Simulation summary

| crystal | symmetry | method | remark | ΔH_mix relative to FrAgS (Cmcm) and FrNaS (Cmcm) [meV per atom] |
|---|---|---|---|---|
| Fr₂NaAgS₂ | C2/m | r2SCAN+rVV10 | doubtful: it includes the strain energy of another functional's geometry | -10.91 |